Computed values

DFT (r2SCAN) run on Si vacancy near the interface of SiO2 on Si(001) under 1.5% biaxial compression, 2.1 Å from interface 1 into the Si, bonded to 4 Si atoms (remark: one site in one model; one charge is only metastable; not converged with the cell's size; the same calculation in HSE06 missed its lab check) finished: +2/+1 CTL with respect to the VBM of Si = -0.69 eV